First-principles data

When CaSi2 (space group P4_2/mnm) is calculated with GGA-PBEsol, the density of states N(E) averaged over approximately EF ± 0.2 eV is 0.361 states/eV per atom.
We ran PET-OMat-S (machine-learned potential) on CuGaSnSe4 (space group Imma) and found that its shear modulus (VRH average) is 23.37 GPa, its Hill Young's modulus EH is 61.90 GPa, its polycrystalline Poisson's ratio ν (Hill average) is 0.324, its isotropic aggregate VP is 3.950 km s⁻¹, its transverse elastic wave velocity in the polycrystal is 2.015 km s⁻¹ and its ΘD (elastic) is 235.0 K.
When Zr3TaNb8 (space group R3m) (-0.5% biaxial strain in the (10-10) plane) is calculated with HSE06, the density of states N(E) averaged over approximately EF ± 0.4 eV is 1.288 states/eV per atom, the strain energy Es is 0.354 meV/atom and the ⟨σ∥⟩ (tension positive) is -0.580 GPa.
We ran PET-OMat-S (machine-learned potential) on Hf2Ni4ZnGa (space group P-3m1) (+1.6% uniaxial strain along [1-100]) and found that its volume is 14.5 Å3/atom.
When Ba2O3Sr (space group C2/m) (C2/m order) is calculated with rigid-ion Morse (force field), the E − E(Immm ordering) is -3.472 meV/atom.
We ran PBEsol+DMFT on AuFeRh (space group P4/nmm) and found that its maximum PM-phase persistent d-shell moment is 2.481 μ_B and its max. instantaneous d moment is 2.748 μ_B.
We ran TM on Al4IrNi2Pt (space group I4mm) (+1.5% uniaxial strain along [110]) and found that its density of states N(E) averaged over approximately EF ± 0.2 eV is 0.467 states/eV per atom.
When InLaO4Rb2 (space group P2/m) is calculated with WC, the harmonic mean of the directional hole effective masses is 1.474 m_e.
We ran LDA on F3HSi (space group P6_3) (at 8 GPa) (remark: doubtful) and found that its electron effective mass is 2.70 m_e.
When AlNiPtRu (space group F-43m) is calculated with SOGGA, the volume is 13.2 Å3/atom.
We ran MS2 on C2InSiZr4 (space group P-6m2) and found that its computed Eg is 0.00 eV.
We ran HSE06+D3(BJ) on BrI3Mg4Te2 (space group Cm) and found that its frequency of the lowest Γ-point optical mode (negative values denote imaginary frequencies) is 51.87 1/cm.
When C2N2S3 (space group Pnma) is calculated with r2SCAN+D3(BJ), the formation energy is 0.36 eV/atom.
When 1T-HfS2 (+2% uniaxial strain along [0001]) is calculated with r2SCAN+D3(BJ), the harmonic mean of the directional hole effective masses is 0.814 m_e, the strain energy Es is 0.757 meV/atom and the uniaxial stress (tension positive) is 0.628 GPa.
We ran HSE06 on La2YScO6 (space group P-6m2) (-3% uniaxial strain along [0001], other dimensions held) and found that its computed minimum direct band gap is 3.037 eV, its strain energy Es is 20.30 meV/atom and its uniaxial stress (tension positive) is -11.09 GPa.
When MgLa2Co2 (space group Cmmm) (-2.4% uniaxial strain along [001]) is calculated with GGA-PBEsol, the net magnetization is 0.23 μB/atom.
When Ga3Se2Te2 (space group C2/m) is calculated with PET-OMat-S (machine-learned potential), the volume is 24.9 Å3/atom.
When Ag2Cl6NaSc (space group R3) (at 1.5 GPa) is calculated with DD-r2SCANH, the computed minimum direct band gap is 5.757 eV.
When I5In4Na (space group R-3m) is calculated with PBEsol0, the volume is 39.0 Å3/atom.
We ran vdW-DF-cx on O2Sr (space group C2/c) (+2.25% shear strain between [010] and [001]) (remark: doubtful: the differences between the cells may be largely numerical noise or rounding) and found that its harmonic mean of the directional hole effective masses is 1.716 m_e.
We ran r2SCAN+D4 on Bi2S2Te (space group I4/mmm) and found that its optical reflectance for 589 nm light is 54.79 %, its n at 589 nm is 5.314, its k at 589 nm is 2.675, its n at 193 nm is 1.260 and its k at 193 nm is 1.766.
When Ca3W2N6 (space group I4/mmm) (+1% biaxial strain in the (001) plane) is calculated with r²SCAN, the volume is 13.8 Å3/atom.
We ran rev-vdW-DF2 on Sb2Te3 (space group R-3m) (-1.5% biaxial strain in the (10-10) plane) and found that its volume is 31.6 Å3/atom.
When BaLuO8P2 (space group P-3m1) (at 8 GPa) is calculated with HSE12s+SOC, the volume is 14.2 Å3/atom.
When FeHf2PtSb2 (space group I-42d) (-1.2% biaxial strain in the (001) plane) is calculated with MACE-MPA-0 (machine-learned potential), the strain energy Es is 3.855 meV/atom and the ⟨σ∥⟩ (tension positive) is -2.605 GPa.
We ran r²SCAN on MoRu5 (space group Cmmm) (remark: doubtful: two programs disagree under PBEsol) and found that its k at 589 nm is 5.375 and its k at 193 nm is 2.621.
We ran GGA-PBEsol on FePt2Ni8 (space group C2/m) and found that its formation energy is -0.06 eV/atom.
When MoS7TeW3 (space group P3m1) is calculated with LDA (remark: doubtful: it includes the strain energy of another functional's geometry), the formation energy is -0.88 eV/atom.
When ZrNbSe3Te (space group Pm) (+1.5% biaxial strain in the (001) plane) is calculated with r2SCAN+rVV10, the volume is 25.4 Å3/atom.
When PtS8W2Zr (space group P3m1) is calculated with r²SCAN, the computed Eg is 0.00 eV.
We ran r²SCAN on Ni5Pu (space group P6/mmm) (+1% biaxial strain in the (0001) plane) and found that its density of states N(E) averaged over approximately EF ± 0.2 eV is 1.037 states/eV per atom, its spin polarization P close to the Fermi level is -4.48 % and its maximum site-projected spin moment is 4.735 μ_B.
When Al3As3InP (space group Amm2) is calculated with GGA-PBEsol, the volume is 23.5 Å3/atom.